Cr3Ga (#225) | PBEsol | electronic density of states near the Fermi level (within about 0.2 eV) 0.511 states/eV per atom | mean Fermi speed 2.172 10⁵ m/s | spin polarization around the Fermi energy -8.43 % | maximum spin magnetic moment on a single atom 1.932 Bohr magnetons
TiSnPt2Se8 (#10) | rVV10 | lowest ω_opt(Γ) (< 0 if imaginary) -116.1 cm-1
InHCl (#139), at 4 GPa | HISS | calculated electronic band gap 3.15 eV
ScPt6Cu (#123) | PBEsol | electronic density of states near the Fermi level (within about 0.2 eV) 0.909 states/eV per atom | isotropic shear modulus μ (Hill approximation) 96.87 GPa | modulus of elasticity (Hill average) 256.2 GPa | second-order elastic constant C11 332.2 GPa | second-order elastic constant C12 195.3 GPa | second-order elastic constant C13 193.9 GPa
Ba2TcH7 (#8), +2.25% shear strain between [001] and [010] | vdW-DF3-opt2 | ΔE vs. the undeformed cell 0.186 meV atom⁻¹ | shear component of the stress tensor 0.183 GPa
Al4P3As (#38), -4.5% biaxial strain in the (010) plane | r2SCAN+D3(BJ) | calculated minimum vertical band gap 0.893 eV
Ba2ScAgO4 (#123) | LDA | direction-averaged hole mass mh (harmonic mean) 0.848 m_0 | isotropic shear modulus μ (Hill approximation) 37.11 GPa | modulus of elasticity (Hill average) 99.25 GPa | second-order elastic constant C11 190.2 GPa | second-order elastic constant C12 56.74 GPa
In3AlP3As (#38), -1.2% biaxial strain in the (010) plane | r2SCAN | mean atomic volume 24.6 A^3/atom
CdPb2SeTe2 (#119) | r2SCAN | mean atomic volume 40.9 A^3/atom
monoclinic Cu2GeS3 (Cc), +1.5% biaxial strain in the (001) plane, other dimensions held | PET-OMat-S (machine-learned potential) (remark: without LO-TO splitting) | ω_max(Γ) 356 cm-1
Ag5Sn (#5) | PBEsol | mean atomic volume 17.6 A^3/atom
YScCdAg (#216) | vdW-DF3-opt1 (remark: without LO-TO splitting) | ω_max(Γ) 168 cm-1
TiMoS3Se (#156) | BEEF-vdW | E_form -0.98 eV per atom
AgCuZnSiTe4 (#82) | HISS | θD^el 219.5 K
CaMgPb (P4/nmm), at 2 GPa | rMS-RPBEl | calculated electronic band gap 0.00 eV
W2IrCu (#139) | MS-B86bl | electronic density of states near the Fermi level (within about 0.2 eV) 1.073 states/eV per atom | mean Fermi speed 3.247 10⁵ m/s